compound  theory  remark  Φ_Bn [eV]  Φ_Bp [eV]
TiPt8 on ZnO(10-10)  r2SCAN with HSE06 band edges  this method failed its lab check  -0.16  2.66